Computed values

Within GLLB-SC, CdHg2S8Zn5 (Pm) is found to have a hole conductivity effective mass (directional harmonic mean) of 0.458 m0.
Within r²SCAN, O4SiSn (Pmmm) is found to have a calculated minimum vertical band gap of 2.116 eV.